## gas-phase dissociative ionization e⁻ + Sn(SMe)4 → Sn(SMe)3⁺ + SMe + 2 e⁻
B2GP-PLYP-D3(BJ)//ωB97X-D3(BJ) results
remark: not checked against measurements
thermochemical onset at 0 K: 9.30 eV